Calculated properties

* periodic (110) heterostructure of alternating B1-phase MgO and BeO layers, repeating sequence of 3 then 1 cation planes, unstressed cell: r²SCAN+rVV10 (remark: not checked against measurements) energy with respect to 0.75 rock-salt MgO + 0.25 wurtzite BeO 255.0 meV per formula unit